{"compound": "HfTiS2Se2", "space_group": "Cm", "method": "rVV10", "volume [Å³ per atom]": 22.7}
{"compound": "tetragonal indium copper bismuth antimonide In2Cu2BiSb", "space_group": "P-4m2, No. 115", "method": "r²SCAN", "lattice constant a [Å]": 4.608, "lattice constant c [Å]": 6.485, "density [g/cm³]": 8.290, "mean distance to the nearest neighbour [Å]": 2.800, "shortest distance from In to its first shell of neighbours [Å]": 2.764, "longest distance from In to its first shell of neighbours [Å]": 3.258}
{"compound": "Li4IrO4", "space_group": "I4/m", "method": "BEEF-vdW", "remark": "not the ground state", "theoretical band gap [eV]": 0.35}
{"compound": "monoclinic Sr2MgO2I2", "space_group": "C2/m, No. 12", "method": "HSE", "theoretical smallest direct gap [eV]": 4.522}
{"compound": "tetragonal beryllium manganese telluride BeMn3Te4", "space_group": "P-4m2, No. 115", "method": "GGA-PBEsol", "remark": "not the ground state", "energy of formation [eV per atom]": 0.04}
{"compound": "orthorhombic ZnSiN2", "space_group": "Pna2_1, No. 33", "method": "HSE", "volume [Å³ per atom]": 10.3}
{"compound": "infinite-layer PrNiO2", "method": "r²SCAN", "density of states within about 0.2 eV of the Fermi level [states/eV per atom]": 0.682, "mean Fermi velocity [10⁵ m/s]": 1.044, "spin polarisation near the Fermi level [%]": 96.73, "largest spin moment on one atom [μB]": 1.928}
{"compound": "orthorhombic Ca2PdZn2 intermetallic", "space_group": "Immm, No. 71", "method": "MS-B86bl", "theoretical band gap [eV]": 0.00}
{"compound": "hexagonal Pt2In intermetallic", "space_group": "P6_3/mmc, No. 194", "system": "at 15 GPa", "method": "r²SCAN", "change in volume [%]": -6.462}
{"compound": "rhombohedral potassium ruthenium oxide KRuO3", "space_group": "R-3, No. 148", "system": "+3% biaxial strain in the (0001) plane", "method": "GGA-PBEsol", "remark": "doubtful: the average over energy may be far from the value at the Fermi level itself, and can even change the other way", "density of states within about 0.2 eV of the Fermi level [states/eV per atom]": 0.547}
{"compound": "YCo3Ni2", "space_group": "P6/mmm", "system": "spins parallel", "method": "PBEsol+SOC", "density of states within about 0.2 eV of the Fermi level [states/eV per atom]": 1.244, "largest spin moment on one atom [μB]": 1.428, "largest orbital moment on one atom, in size [μB]": 0.089}
{"compound": "hexagonal Cu3Sn intermetallic", "space_group": "P6_3/mmc, No. 194", "system": "+2.4% biaxial strain in the (11-20) plane, other dimensions held", "method": "GGA-PBEsol", "remark": "doubtful", "density of states within about 0.2 eV of the Fermi level [states/eV per atom]": 0.294}